Fe₃Co₂Ni₂ (R3m) by MEAM (force field) (remark: without LO-TO splitting) => maximum zone-center phonon frequency (no LO-TO splitting) 294 1/cm
Sc₅Si₃ (P6₃/mcm), substitutional Fe on the Si site (Fe_{Si}), 1 out of 12 by DFT-r2SCAN => a 7.866 Å, cell parameter along the c axis 5.823 Å, avg. dopant–NN distance (11 neighbors) 2.879 Å, lattice volume change on a per-atom basis -0.471 %